DFT results

Cu2B2S3Se (C2, #5), Pt dopant on a Cu site, 1 in 8 / optPBE-vdW (remark: doubtful: it includes the strain energy of another functional's geometry) / substitution energy E_sub 1.52 eV
TiMo3Se2Te6 (P3m1), neutral Mo vacancy (site 3 of 3), 36-atom cell / rev-vdW-DF2 / density of states within about 0.4 eV of the Fermi energy 0.517 states/eV per atom
Mg2Ge (P4/nmm), Cd substituting for Mg (12-fold site), 1 in 16 / r²SCAN / substitution energy E_sub 0.45 eV
VCuZn6 (P4/mmm, #123), neutral vanadium-site vacancy, 32-atom cell / optB88-vdW / density of states within about 0.4 eV of the Fermi energy 0.374 states/eV per atom / spin polarization around the Fermi energy 10.15 % / total spin magnetic moment of the cell 1.375 μ_B / largest local spin magnetic moment μ_spin 0.836 μ_B
potassium pentaselenide (C2/m, #12) / LDA (remark: doubtful: it includes the strain energy of another functional's geometry) / E_f -0.58 eV/atom
SrCo2GeP (I4mm, #107), (100) surface, 3.8 Å film / r²SCAN / work function 4.35 eV
thallium hexachloroplatinate (Fm-3m, #225), Br dopant on a Cl site, 1 in 24 / r²SCAN / lattice parameter along the a axis 9.870 Å / mean nearest-neighbor distance dNN of the dopant site 2.459 Å / relative variation of the volume per atom 0.747 %
AuAg5Zn6 (Cmmm, #65), (010) surface, 19.7 Å film / HSE06 / density of states within about 0.2 eV of the Fermi energy 0.231 states/eV per atom
Ni7GaAs2 (I4/mmm, #139), (100) surface, 7.2 Å film / r²SCAN (remark: doubtful: the cells may differ in a second way, such as a distortion that only some of them made, so their differences needn't come from the stated change) / surface energy 1.56 J/m²
Ca3PdCu, (010) film, about 8 Å thick (on the ordered crystal's own axes), with Sr for the outermost Ca / GGA-PBEsol / average nearest-neighbour interatomic distance 2.788 Å / vertical distance between the top and bottom atoms 7.526 Å / shortest interatomic distance between a substituted site and the remainder of the film 3.026 Å
Sr2ZnHgO4 (P2/m) / GGA-PBEsol / volume per atom 19.4 Å3/atom
Zn8S3Se4Te (Pm), Sb substituting for S (site 1 of 3), 1 in 6 / HSE06 (remark: doubtful: a missing or small moment may come from starting with too little spin, or none) / calculated maximum gap around the Fermi energy 1.364 eV / total spin magnetic moment of the cell 0.000 μ_B / largest local spin magnetic moment μ_spin 0.000 μ_B
RbBeI3 (C2/m), (001) surface, 6.0 Å film / GGA-PBEsol / surface energy 0.04 J/m²
Zr3TaSe7Te (Cm, #8) / r2SCAN+rVV10 / E_f -1.32 eV/atom
chromyl fluoride (P21/c, #14), S dopant on an O site (site 1 of 2), 1 in 16 / PBE0 (remark: doubtful: a label or description may not fit the structure that was computed) / calculated maximum gap around the Fermi energy 3.294 eV / calculated HOMO-LUMO energy gap ΔEHL 3.294 eV
Ni8Sb (I4/mmm), (001) surface, 5.4 Å film / GGA-PBEsol / work function 4.91 eV